DFT results

Formula, Symmetry, Theory, Result
Na4SSe, R-3m, GGA-PBEsol, lowest zone-center optical phonon frequency (negative if imaginary) 81.91 cm^-1; average κL at room temperature 3.128 W m⁻¹ K⁻¹; basal-plane (⊥ c) lattice thermal conductivity at room temperature 3.257 W m⁻¹ K⁻¹; phonon thermal conductivity along the c-axis at room temperature 2.869 W m⁻¹ K⁻¹; average κL at room temperature (isotopically pure) 3.147 W m⁻¹ K⁻¹
PbSiS4, I-4, GGA-PBEsol, formation energy -0.33 eV per atom